Computed values

We ran r²SCAN on the (11-20) surface of InGaTe (space group P3m1) (4.2 Å film) and found that its ionization potential is 4.41 eV.